Simulation summary

La2ZnTiO6 (P21/c)
functional: HSEsol
enthalpy of formation: -3.21 eV/atom

FeSiB (Cmcm)
functional: r2SCAN meta-GGA
average volume per atom: 10.0 Å³ per atom

Ag2GeO3 (P2_12_12_1)
functional: an optimally tuned hybrid with spin-orbit coupling
calculated bandgap energy: 2.27 eV
experimental value: Ag2GeO3 (phase not stated): band gap 1.8 eV

AlGeO3 (P-31m)
functional: the study of doping limits (r²SCAN, against HSE06's band edges)
E_CBM − E_pin for n-type doping: 0.888 eV
p-type Fermi-level pinning energy above the valence-band maximum: 2.06 eV